DFT results

When Sc2Sb2SeTe5 (space group Cm) is calculated with PBE+D3(BJ), the mean distance from the Sc site to its 5 nearest neighbours is 2.922 Å.